Calculated properties

amorphous InGaZnO4 of low density (4.75 g/cm³), Ga atom (bonded to 4 O; 3.93 Å from the defect) at an O vacancy (charge +2; the missing O was bonded to 1 In, 1 Ga and 1 Zn; nearest metals In at 2.3 Å, Zn at 2.4 Å, Ga at 2.7 Å, Zn at 2.9 Å and Zn at 3.5 Å) / HSE06 on r2SCAN geometries (remark: such values missed their lab check; a learned potential made the glass; includes a lasting rearrangement of the glass) / quadrupole coupling C_Q of ⁷¹Ga: -25.9 MHz
amorphous Ga2O3, Ga atom (bonded to 5 O at 1.81 to 2.15 Å), defect-free, quenched sample 3 / HSE06 on r2SCAN geometries (remark: such values missed their lab check; a learned potential made the glass) / quadrupole coupling C_Q of ⁷¹Ga: -24.9 MHz